Computed values

gallium iridium oxide (GaIrO4) (P2_1/c)
functional: r2SCAN
volumetric mass density: 8.72 g/cc
ΔE vs. competing phases: -4 meV per atom
E_coh: 4.90 eV per atom
Fermi-level density of states: 0.09 per eV per atom